Calculated properties

## AmLi3As2 in P-3m1
r2SCAN results
magnetic moment per atom: 0.0 μB/atom

## Ir6MnW in P4/mmm
r2SCAN results
magnetic moment per atom: 0.4 μB/atom